r2SCAN+U gives Ba3Fe2RhO9 (P6_3mc) a nearest neighbours (Fe–O) of 1.91 Å, a nearest neighbours (Rh–O) of 1.94 Å and a nearest neighbours (Ba–O) of 2.83 Å.
r2SCAN predicts that LaZnAsN (P6_3mc) has a nearest neighbours (Zn–N) of 1.93 Å, a nearest neighbours (La–N) of 2.39 Å and a nearest neighbours (Zn–As) of 2.51 Å.
r2SCAN predicts that La2MgAl3 (R-3m) has a nearest neighbours (Mg–Al) of 2.90 Å and a nearest neighbours (La–La) of 3.36 Å.
r2SCAN gives Ba2IrPd3Sn4 (P-4m2) a nearest neighbours (Ir–Sn) of 2.68 Å, a nearest neighbours (Pd–Sn) of 2.68 Å and a nearest neighbours (Ba–Pd) of 3.58 Å.
r2SCAN+rVV10 predicts that C8H6CrO3 (P21/c) has a nearest neighbours (H–C) of 1.08 Å, a nearest neighbours (C–O) of 1.16 Å and a nearest neighbours (Cr–H) of 1.58 Å.
r2SCAN gives SrHfIr2Al (I-4m2) a nearest neighbours (Hf–Ir) of 2.63 Å, a nearest neighbours (Ir–Al) of 2.63 Å and a nearest neighbours (Sr–Ir) of 3.29 Å.
r2SCAN predicts that Ca2Cu4Ga3Si (P-4m2) has a nearest neighbours (Cu–Ga) of 2.43 Å, a nearest neighbours (Cu–Si) of 2.43 Å and a nearest neighbours (Ca–Cu) of 3.14 Å.
r2SCAN predicts that ScCuAuIn (F-43m) has a nearest neighbours (Cu–In) of 2.84 Å, a nearest neighbours (Sc–Au) of 2.84 Å and a nearest neighbours (Sc–Cu) of 2.84 Å.